Simulation summary

Calculations on NpGe3 (Pm-3m) with r2SCAN yield an E_f of -0.35 eV per atom.
With r2SCAN, we obtain for Al3Au2Ti3 (Pmmm) an E_f of -0.52 eV per atom.
Calculations on Sn21O20H14Cl16 (R32) with r2SCAN yield an E_f of -1.23 eV per atom.
With r2SCAN, we obtain for CoGdH6 (R-3m) an E_f of -0.40 eV per atom.
With r2SCAN, we obtain for InRh5Mg4 (P4/mmm) an E_f of -0.50 eV per atom.
With r2SCAN+rVV10, we obtain for Cr2RbSe4 (C2/m) an E_f of -0.94 eV per atom.
With r2SCAN, we obtain for SrCa3Cu (Pm-3m) an E_f of -0.01 eV per atom.
With r2SCAN, we obtain for AuNi3O (Pm-3m) an E_f of -0.26 eV per atom.
With r2SCAN, we obtain for Ga3Sr3Ge2 (Cmcm) an E_f of -0.61 eV per atom.
Calculations on In(IO3)3 (R-3) with r2SCAN+rVV10 yield an E_f of -0.66 eV per atom.
Calculations on MgCaCs2P2 (P-4m2) with r2SCAN+rVV10 yield an E_f of -0.89 eV per atom.
With r2SCAN, we obtain for Cs3BiAs2O8 (P-3m1) an E_f of -1.69 eV per atom.
With r2SCAN, we obtain for AgLaAs (P63/mmc) an E_f of -0.92 eV per atom.
Calculations on SnCaSrCl6 (P42nm) with r2SCAN+rVV10 yield an E_f of -2.26 eV per atom.
Calculations on TaAcRa2O6 (C2/m) with r2SCAN yield an E_f of -3.27 eV per atom.
With r2SCAN, we obtain for Zn2Ir2FeMnTa2 (P-4m2) an E_f of -0.34 eV per atom.
With r2SCAN, we obtain for Ir4Co3Fe (I4/mmm) an E_f of 0.01 eV per atom.
Calculations on CuSrBaO3 (C2/m) with r2SCAN+U yield an E_f of -2.30 eV per atom.
Calculations on Fe5WNb2B2 (P4/mbm) with r2SCAN yield an E_f of -0.16 eV per atom.
With r2SCAN, we obtain for Al12CuMg16 (Cm) an E_f of -0.02 eV per atom.
Calculations on Co4Gd3Ge13 (Pm-3n) with r2SCAN yield an E_f of -0.30 eV per atom.
With r2SCAN, we obtain for Na3In2GaO6 (C2/m) an E_f of -1.92 eV per atom.
With r2SCAN, we obtain for Na4HF3 (Pm-3m) an E_f of -2.28 eV per atom.
Calculations on Ca3RhAg2 (Cmmm) with r2SCAN yield an E_f of -0.30 eV per atom.
Calculations on CrRb2Cl4 (I4/mmm) with r2SCAN+U+rVV10 yield an E_f of -1.90 eV per atom.
With r2SCAN+U, we obtain for RbCr3F9 (P6/mmm) an E_f of -3.00 eV per atom.
Calculations on AgPd12Mg3 (P4/mmm) with r2SCAN yield an E_f of -0.36 eV per atom.
Calculations on HfYSi (P4/nmm) with r2SCAN yield an E_f of -0.68 eV per atom.
Calculations on C10H14N2O6S2 (P21/c) with r2SCAN+rVV10 yield an E_f of -0.48 eV per atom.
Calculations on SnNbTa (I4mm) with r2SCAN yield an E_f of -0.11 eV per atom.
Calculations on Ga3FeSc4 (P4/mmm) with r2SCAN yield an E_f of -0.50 eV per atom.
Calculations on GdOHSe (P21/m) with r2SCAN yield an E_f of -2.14 eV per atom.